{"formula": "Mg2AlSn", "sg": "I4/mmm", "xc": "r²SCAN", "width of the photon-energy range with hyperbolic dispersion [eV]": 0.00, "absorptive part ε2 of the interband dielectric function averaged from 800 to 2500 nm": 24}
{"formula": "MnRuRh4", "sg": "P4/mmm", "xc": "r²SCAN", "volume per atom [Å³ per atom]": 14}